Calculated properties

| Crystal | Case | Theory | Remark | log₁₀ of the reaction probability per gas-surface collision at 300 °C, without blocking by the layer |
|---|---|---|---|---|
| bond-breaking step CH₃OH* → CH₂OH* + hydrogen adatom on molybdenum (110) with a preadsorbed C₆H₆ density of 1.7 nm⁻² | slab area 1.75 × 10⁻¹⁴ cm² per cell | harmonic transition-state theory on rev-vdW-DF2 | this method missed its lab check on clean surfaces' barriers; any barrier to entering the layer is left out | -2.4 |
| the reaction Ni(Me-amd)2* → Ni(CH3NC(CH3)NCH2)(Me-amd)* + H* on Al/Ni-terminated NiAl(110) precovered with 7.3 CH3 per nm² | 1.64 nm² cell, Me-amd: N,N'-dimethylacetamidinate | harmonic transition-state theory on r2SCAN+rVV10//rev-vdW-DF2 | the same calculation in rev-vdW-DF2 missed its lab check on clean surfaces' barriers; the barrier may be far too high, as the path may not begin at the reactant's lowest pose; the surface itself rearranges; the layer rearranges into a higher form than its reference, and a lower one may exist; may be too fast, as any rise to the separated fragments isn't counted | -13.2 |